Calculated properties

1. RbRhS2 (R3m): PET-MAD-S 1.6+D3(BJ) (machine-learned potential) mean atomic volume 20.8 A^3/atom
2. MnCo5 (P-62m): PBEsol (remark: doubtful) calculated energy band gap 0.00 eV